Calculated properties

When an isolated sheet of TaMoS4 (tantalum molybdenum sulfide) is calculated with DFT-r2SCAN, the work function is 6.09 eV.
We ran DFT (LDA) on an isolated sheet of niobium disulfide and found that its work function is 5.49 eV.
We ran revPBE on an isolated sheet of NbWTe4 (niobium tungsten telluride) (uniaxial strain of +2% parallel to the shortest primitive vector) and found that its work function is 4.81 eV.
When an isolated sheet of ReMoS4 (rhenium molybdenum sulfide) is calculated with DFT-PBEsol, the work function is 4.52 eV.
When an isolated sheet of HfNbSe4 (hafnium niobium selenide) (uniaxially strained in-plane by +1%, normal to a shortest lattice vector, remaining dimensions unchanged) is calculated with DFT-PBEsol, the work function is 5.02 eV.
When an isolated sheet of NbMoS3Se (uniaxial strain of -0.75% parallel to the shortest primitive vector) is calculated with rev-vdW-DF2 (remark: doubtful), the work function is 6.17 eV.
When an isolated sheet of YCI (uniaxial strain of +1% parallel to the shortest primitive vector) is calculated with DFT-PBE, the work function is 4.40 eV.
We ran DFT-PBEsol on an isolated sheet of RuPd4AlI2 (ruthenium palladium aluminum iodide) and found that its work function is 4.78 eV.
We ran rev-vdW-DF2 on an isolated sheet of TiHfPTe2 and found that its work function is 4.52 eV.
When a sheet of WSO6 is calculated with DFT-PBEsol (remark: doubtful), the work function is 8.61 eV.
When an isolated sheet of manganese chromate is calculated with WC, the work function is 7.19 eV.
When an isolated sheet of Sn2VS4Se2 is calculated with DFT-HSE06 (remark: doubtful), the work function is 6.26 eV.
When an isolated sheet of titanium diselenide is calculated with HSE03 (remark: doubtful: this k-mesh is coarse for a metal), the work function is 5.22 eV.
We ran DFT-PBEsol on an isolated sheet of vanadium disulfide (uniaxially strained in-plane by +3%, normal to a shortest lattice vector, remaining dimensions unchanged) and found that its work function is 5.50 eV.
We ran DFT-PBE on an isolated sheet of Nb3WS4Se4 (in-plane uniaxial ε = +3%, ⊥ shortest lattice translation) (remark: doubtful) and found that its work function is 5.51 eV.
When an isolated sheet of tungsten ditelluride is calculated with DFT-PBEsol, the work function is 4.43 eV.